First-principles data

r2SCAN+rVV10 run on CH3/Si(111) at 1 ML coverage (one CH3 atop each surface Si), band of the Si-C stretch of CH3 bonded to Si (mixed with the motion of the slab's own bonds; 9 modes per cell), 1.2 nm² cell (remark: not checked against measurements; this method's intensities are noisy on Si and Ge, and weak ones by twofold or more) finished: IR intensity per cell with the field normal to the surface = 23 km/mol
r2SCAN+rVV10 run on α-cristobalite SiO2(101) with 4.9 single silanols per nm², band of the wag of SiH2 bonded to I and O (mixed with the bend of OH bonded to Si; one mode per cell) at the reacting site before the step O-SiH2I* + H2O → O-SiH2(OH)* + HI (earlier: SiH2I2 binds at O-H and loses I as HI), 1.6 nm² cell (remark: not checked against measurements) finished: IR intensity per cell with the field normal to the surface = 71 km/mol